Computed values

Na₂Cr₂SnS₆ [C2/m, no. 12] | HSE | calculated band gap 2.58 eV
Li4PbGeO6 [C2] | r²SCAN | calculated band gap 2.85 eV
Ba2Ag3In6 [P-62m] | r²SCAN | calculated band gap 0.00 eV
K₃Cr₃TaSe₈ [R-3m, no. 166] | r²SCAN+rVV10 | calculated band gap 0.00 eV
Ag6VF12 [R-3] | HSE (remark: HSE06 closes the semilocal gap, though in our runs on magnetic salts it nearly always widened so narrow a gap, so its electrons may have settled in another state) | calculated band gap 0.00 eV
Y₁₀Si₁₇ [Imm2, no. 44] | r²SCAN | calculated band gap 0.00 eV
C₆H₁₀N₃O₆PZn [P-1, no. 2] | HSE | calculated band gap 6.00 eV
CaMgPBr [R-3m, no. 166] | HSE | calculated band gap 2.78 eV
Ac4AgO7 [C2/m] | r²SCAN | calculated band gap 0.00 eV
Cu₂GeTe₂Se [Imm2, no. 44] | HSE | calculated band gap 0.00 eV
Rb₄HgBi₂ [R-3m, no. 166] | HSE | calculated band gap 0.93 eV
LiAgCuF₆ [C2/c, no. 15] | HSE | calculated band gap 2.66 eV
Na₂Mg(SO₃)₂·2H₂O [P-1, no. 2] | HSE | calculated band gap 6.64 eV
GeOSe [I2₁2₁2₁, no. 24] | HSE | calculated band gap 2.51 eV
Ba₂Pd₅Pt₅ [Pmmm, no. 47] | r²SCAN | calculated band gap 0.00 eV
NH₄F·NH₃ [Pca2₁, no. 29] | HSE | calculated band gap 6.54 eV